First-principles data

tetragonal LiSr2CoN2 (P4_2/mnm, No. 136)
functional: r²SCAN
√⟨u²⟩ per Cartesian component for Li at 0 K: 0.091 Å
√⟨u²⟩ per Cartesian component for Sr at 0 K: 0.041 Å
√⟨u²⟩ per Cartesian component for Co at 0 K: 0.044 Å
√⟨u²⟩ per Cartesian component for N at 0 K: 0.062 Å

SiSe2 (P21/c), electrons
functional: r2SCAN with spin–orbit coupling
thermoelectric power at 300 K and a carrier density of 1e+18 cm⁻³: -588 μV K⁻¹
thermoelectric power at 300 K and a carrier density of 1e+19 cm⁻³: -391 μV K⁻¹
thermoelectric power at 300 K and a carrier density of 1e+20 cm⁻³: -206 μV K⁻¹
thermoelectric power at 300 K and a carrier density of 1e+21 cm⁻³: -48 μV K⁻¹

orthorhombic LaRu2PN (Cmcm, No. 63)
functional: r²SCAN
temperature coefficient of resistivity at 300 K: 0.38 % per K
77 K resistivity: 10 μΩ-cm
ρ_wire (8 nm, 300 K, best of three axes): 64 μΩ-cm
current-weighted electron mean free path at 300 K: 2.4 nm
Drude scattering time τ at 300 K: 5.2 fs
κel at 300 K from the Wiedemann–Franz relation: 11 W/m·K

rhombohedral NaTbS2 (R-3m, No. 166), at 600 K
functional: r²SCAN
3rd-order/2nd-order force ratio in percent for thermal displacements with classical statistics: 28
4ph percentage of the scattering rate of heat-carrying modes: 17
Wigner coherence term as a percentage of total κL: 7